Simulation summary

compound	space group	system	functional	remark	result
Al$_3$Pt$_2$	P$\bar{3}$m1, #164	Al-rich by 0.2 at.%	r2SCAN + dilute-defect thermodynamics	this method missed its lab check on diffusion in compounds	c-axis effective activation energy for diffusion mediated by Al vacancies at 300 °C, E$_f$ + E$_m$ 3.76 eV; effective diffusion activation energy, interstitial Al, c direction, 300 °C, including formation and migration contributions 1.43 eV
c-indium oxide	-	pair made of O-site F and O-site N (F$_{\mathrm{O}}$–N$_{\mathrm{O}}$), charge +1, spin 1/2, about C1 symmetry, nucleus: F with 4 In at 2.28 to 2.37 Å, part of the defect, 2.72 Å from the atom with the most spin	HSE06	in a test radical the isotropic part was over 25% off the all-electron value	a$_{iso}$(¹⁹F) 38.7 MHz; axial component b of the fluorine-19 hyperfine interaction (A∥ = a$_{iso}$ + 2b) 23.7 MHz
alpha-quartz SiO2	P3221	S on O's site next to interstitial F, charge 0, C1 symmetry, atom: the defect's F, with 1 Si as neighbours	r2SCAN	-	largest eigenvalue of the on-site force-constant matrix (all other atoms held fixed) 36.0 eV/Å²; on-site IFC (intermediate axis, other atoms fixed) 5.79 eV/Å²; minimum principal value of the onsite force-constant tensor Φ$_{ii}$ (all other atoms clamped) 4.75 eV/Å²
gas-phase dissociative ionization e⁻ + CoCp(CNMe) → CoCp⁺ + CNMe + 2 e⁻	-	CNMe: methyl isocyanide	r2SCAN-D4//ωB97X-D3(BJ)	not checked against measurements	reaction threshold energy from thermochemistry at 0 K 9.25 eV
m-hafnium oxide	-	O-site C (C$_{\mathrm{O}}$), 3-coordinate O site, mean O–Hf bond length 2.08 Å, spin-only moments 0 μB (charge +6) and 1 μB (charge +5)	HSE06	it has rearranged away from the named sites; one charge is never the lowest (negative U); an unsure charge correction; such values missed their lab check	Franck–Condon shift d$_{FC}$ in charge state +6, from the geometry of charge state +5 2.18 eV; Huang-Rhys parameter for charge state +6, from the relaxed geometry of charge state +5 54; effective phonon energy ħΩ in charge state +6, along the +6/+5 configuration coordinate 38 meV; Franck–Condon shift d$_{FC}$ in charge state +5, from the geometry of charge state +6 1.65 eV; Huang-Rhys parameter for charge state +5, from the relaxed geometry of charge state +6 37; effective phonon energy ħΩ in charge state +5, along the +6/+5 configuration coordinate 40 meV
a shorted capacitor of tetragonal (P4mm) BaTiO3 (001) between Au(001) electrodes	-	17 cation planes thick, ending in TiO2, fcc Au strained to fit the film, abrupt single-domain model	RPBE on r2SCAN+rVV10 geometries	not checked against measurements; sensitive to the k-mesh; carriers spilled into the film in r2SCAN+rVV10, so barriers and fields reflect a pinned band edge, not the interface	out-of-plane electric field in the film (negative when opposite to the polarization) -0.5 MV/cm
amorphous InGaZnO_x (In/Ga/Zn molar ratio 10/1/1)	-	Ga atom (bonded to 4 O; 3.60 Å from the defect) at an O vacancy (charge +2; the missing O was bonded to 3 In; nearest metals In at 2.3 Å, In at 2.5 Å, In at 3.0 Å, In at 3.2 Å and In at 3.5 Å)	LAK on r2SCAN geometries	such values missed their lab check; a learned potential made the glass	⁷¹Ga quadrupole coupling constant (C_Q) 16.1 MHz
amorphous InGaZnO_x (In/Ga/Zn molar ratio 4/1/1)	-	O atom (neighbours Zn at 1.93 Å (which has 4 O), Zn at 1.95 Å (5 O), In at 2.08 Å (5 O); 2.64 Å from the defect) at interstitial H (charge -1; as H on metal; nearest metals In at 1.8 Å, In at 1.9 Å, Zn at 3.1 Å, In at 3.3 Å and Ga at 3.3 Å)	HSE06 on r2SCAN geometries	such values missed their lab check; a learned potential made the glass; usually not the lowest form at this charge	¹⁷O quadrupole coupling C_Q (eQV_zz/h) 3.78 MHz; quadrupolar asymmetry 0.88
pristine copper (111) substrate	-	Cl atom (bonded to Hf) of intact adsorbed HfCp2Cl2, adsorbed at an areal density of 1.14/nm²	PBEsol ΔSCF on r2SCAN+rVV10 geometries	its lab check passed, but had no case like this; the hole is probably overscreened in this small cell; a charge-transfer final state, so the main line may lie higher	Cl 2p3/2 core-level binding energy (CLBE, Fermi-level reference, aligned to one measured peak) 199.02 eV
activated complex in the gas-phase protolytic reaction between TaF$_5$ and HI that yields TaF$_4$I and HF	-	on the singlet surface	ωB97X-D3(BJ)	-	bond-breaking Ta···F distance 2.06 angstrom; Mayer bond order (MBO) of the Ta–F bond being broken 0.59; bond-breaking H···I distance 1.82 angstrom; Mayer bond order (MBO) of the H–I bond being broken 0.60; forming Ta–I bond length 2.91 angstrom; Mayer bond index for the forming Ta-I bond 0.55
amorphous Ga-Zn oxide (Ga:Zn = 1:1)	-	O atom (bonded to 2 Ga and 1 Zn; 3.67 Å from the defect) at an O vacancy holding two H (charge +2; as one H on metal and a hydroxyl; the missing O was bonded to 2 Ga and 2 Zn; nearest metals Ga at 1.8 Å, Zn at 2.6 Å, Zn at 2.9 Å, Ga at 3.0 Å and Zn at 3.1 Å)	r2SCAN	not checked against measurements; a learned potential made the glass; without the cell's charged background, about 0.2 eV higher per unit of positive charge; with the core hole its sign may differ	initial-state O 1s core-level binding energy shift relative to the O average in the defect-free film -0.12 eV; initial-state contribution to the O 1s binding energy shift, referenced to the same atom with no defect present 0.06 eV
polar orthorhombic (Pca21) ZrO2 with Al on 6.25% of the cation sites, Y on 6.25% of the cation sites and compensating vacancies on 3.12% of the O sites	-	stress-free, one quasi-random Zr28Al2Y2O62 cell	r2SCAN+rVV10	a more distorted form of the stress-free polar phase is lower	average Z*$_{Born}$(Al) 3.29 e; average Z*$_{Born}$(Zr) 5.28 e; average Z*$_{Born}$(Y) 4.01 e; average Z*$_{Born}$(O) -2.62 e
Ru2Al3	I4/mmm	0.2 at.% excess Al	PBEsol + transition-state theory with r2SCAN vibrations	the same calculation in r2SCAN missed its lab check on diffusion in compounds; uses lower magnetic states in which it wasn't relaxed; a lower path may exist	E$_a$ of Ru net-transport diffusivity (not tracer) at 300 °C, ⊥ c 3.07 eV; log10 D of Ru (D in cm²/s, net transport, not tracer) at 100 °C, perpendicular to the c axis -46.2; log10 D of Ru (D in cm²/s, net transport, not tracer) at 300 °C, perpendicular to the c axis -31.9; log10 D of Ru (D in cm²/s, net transport, not tracer) at 400 °C, perpendicular to the c axis -27.9
gas-phase dissociation Hf(OiPr)3⁻ → Hf(OiPr)2⁻ + OiPr	-	-	ωB97M-V//ωB97X-D3(BJ)	not checked against measurements	dissociation energy (T = 0 K) 5.05 eV
amorphous Si3N4 with 4.3 NH2 and 4.3 NH per nm²	-	reaction [C6H5S]* + Mo(CO)6 → [C6H5S]Mo(CO)5* + CO at a full inhibitor layer of benzenethiol (bound by PhSH + NH2* → C6H5S* + NH3; 3.4 per nm²), 1.16 nm² cell, gas at 10 Pa	transition-state theory on r2SCAN+rVV10	not checked against measurements; an unconfirmed saddle; its edge-sharing tetrahedra may be unusually reactive; one patch of a glass that a learned potential made; the slab has a lower form; with estimated vibrations	Arrhenius activation energy of the surface reaction starting from the adsorbed state at 250 °C 2.69 eV; log10 of the first-order pre-exponential factor for reaction of the adsorbed species in s⁻¹ at 250 °C 12.2; log10 of the forward rate constant from the adsorbed state (s⁻¹) at 250 °C -13.7; common logarithm of the rate coefficient for the reverse process (per second) at 250 °C 5.9; log10 of the reactive sticking probability at 250 °C -26.6
unsupported 8-cation-layer (011) slab cleaved from ferroelectric o-Hf$_{0.5}$Zr$_{0.5}$O$_2$ (Pca21)	-	polar axis along c, alternating Hf and Zr planes, 5 H$_2$O adsorbed per 37 Å² surface cell on each side	one-shot HSE06 on r2SCAN+rVV10 orbitals and geometries	this method missed its lab check; some molecules are loosely bound and turn easily; sensitive to the arrangement of H; the k-mesh can miss a band edge	bulk-referenced ionization potential of the positively polarized surface 5.87 eV; E$_{vac}$ − E$_{VBM}$(bulk) at the negative polar surface 8.63 eV
tetragonal (P42/nmc) ZrO2 with Y on 6.25% of the cation sites and Ta on 6.25% of the cation sites	-	clamped to the polar phase's (001) plane at 0% biaxial strain, in its own lowest orientation, one quasi-random Zr28Y2Ta2O64 cell	r2SCAN+rVV10	-	effective coordination of Y atoms 7.6; average bond length of Y 2.307 angstrom; effective coordination of Zr atoms 6.4; average bond length of Zr 2.145 angstrom; effective coordination of Ta atoms 4.9; average bond length of Ta 1.960 angstrom
CdTe (cadmium telluride)	-	pair made of a H interstitial and a H interstitial (H$_{\mathrm{i}}$–H$_{\mathrm{i}}$), lowest-energy configuration for each charge state	HSE06	not checked against measurements	change in defect formation energy at -1.5% volumetric strain under hydrostatic deformation, charge state 0 21 meV; change in defect formation energy at +1.5% volumetric strain under hydrostatic deformation, charge state 0 -20 meV; formation energy shift for q = 0 under -2% in-plane biaxial strain on (001), energetically preferred orientation 20 meV; formation energy shift for q = 0 under +2% in-plane biaxial strain on (001), energetically preferred orientation -24 meV; formation energy at -1% strain under [110] uniaxial stress relative to the unstrained crystal, charge state 0, energetically most favourable orientation 4 meV; formation energy at +1% strain under [110] uniaxial stress relative to the unstrained crystal, charge state 0, energetically most favourable orientation -7 meV
the gas-phase dissociative electron attachment e⁻ + TaCl5(NCMe) → TaCl4(NCMe)⁻ + Cl	-	NCMe: acetonitrile	r2SCAN-D4//ωB97X-D3(BJ)	not checked against measurements	reaction threshold energy from thermochemistry at 0 K 1.98 eV
amorphous InGaZnO_x (In/Ga/Zn molar ratio 2/3/1)	-	Ga atom (neighbours O at 1.84, 1.84, 1.86 and 1.87 Å; nearest metal Ga at 2.91 Å; 2.25 Å from the defect) at an O vacancy (charge +2; the missing O was bonded to 1 In and 2 Ga; nearest metals Ga at 2.2 Å, In at 2.3 Å, Ga at 2.4 Å, Ga at 3.4 Å and Zn at 3.5 Å)	HSE06 ΔSCF on r2SCAN geometries	not checked against measurements; a learned potential made the glass; without the cell's charged background, about 0.2 eV higher per unit of positive charge	E$_B$(Ga 2p) − ⟨E$_B$(Ga 2p, defect-free film)⟩ 0.35 eV
RuAl	Pm-3m	Ar migration by the interstitial mechanism	PBEsol on rescaled r2SCAN geometries	not checked against measurements; the small cell strains the interstitial, raising its energy; the small cell strains the saddle, raising its energy; the barrier differs much at the rougher settings that chose the path	3D migration energy barrier E$_m$ without zero-point correction 0.12 eV; 3D diffusion barrier with r2SCAN zero-point correction 0.11 eV
Σ41 (910)[001] symmetric tilt grain boundary in bcc Ta	-	-	r2SCAN + Landauer transport	this method missed its lab check; a lower structure may exist	area-normalized resistance 0.396 fΩ m²; ⟨R⟩, average electron reflection probability 41.3 %; Landauer conductance per unit area 1.042 ×10¹⁵ S/m²
As replacing Si at the Σ5 (310) symmetric tilt boundary about [001] in fluorite-structured CoSi$_2$	-	X_Si substitutional at the GB, distance to GB plane 1.9 Å, one X atom per 0.89 nm²	r2SCAN	not checked against measurements	solute binding energy relative to a substitutional site in bulk CoSi$_2$, negative if bound -0.26 eV
perovskite SrTiO3	-	(001) film clamped to the lattice of CaRuO3, space group I4cm, pseudocubic axes a ≤ b	r2SCAN+rVV10	this method missed its lab check; the cell is polar, so this may be a frozen ferroelectric's response; r2SCAN+rVV10 missed a lab check of how strain shifts anatase's soft mode; omits the quantum motion that keeps real SrTiO3 non-polar	frequency of the soft mode polarized along a 151 cm-1; soft-mode frequency along the b axis 151 cm-1; soft-mode wavenumber along c 139 cm-1; soft-mode fraction of the ionic dielectric constant along a 0.32; soft-mode share of the b-axis lattice permittivity 0.32; soft-mode share of the c-axis lattice permittivity 0.28